gas-phase EI fragmentation VBr₃ + e⁻ → [VBr₂]⁺ + Br + 2e⁻ / ωB97M-V//ωB97X-D3(BJ) (remark: not checked against measurements) / minimum energy thermochemically required for the reaction at 0 K 11.66 eV
gas-phase ion-pair formation e⁻ + Si(NEt2)(OMe)2 → Si(OMe)2⁺ + NEt2⁻ + e⁻ / B2GP-PLYP-D3(BJ)//ωB97X-D3(BJ) (remark: not checked against measurements) / minimum energy thermochemically required for the reaction at 0 K 9.69 eV
gas-phase dissociative electron attachment e⁻ + TeHPh → TePh + H⁻ / r2SCAN-D4//ωB97X-D3(BJ) (remark: not checked against measurements) / minimum energy thermochemically required for the reaction at 0 K 1.87 eV
capture of a free electron by vapor-phase SnCl₂(C₂H₄) with dissociation to SnCl₂⁻ + C₂H₄ / PBE0-D3(BJ)//ωB97X-D3(BJ) (remark: not checked against measurements) / minimum energy thermochemically required for the reaction at 0 K -1.23 eV